Task: estimate the DFT (r2SCAN) result for HfNb2C3 (P6_3/mmc, hexagonal).
Answer: formation enthalpy -0.7 eV per atom

Task: estimate the the study of a defect (r2SCAN, along one configuration coordinate) result for a P substitutional on S (P_{S}) in NaAgBeSiS4 (I-4, tetragonal).
Answer: acceptor-related photoluminescence bandwidth (room temperature) 0.38 eV and Huang-Rhys factor of the defect 8.7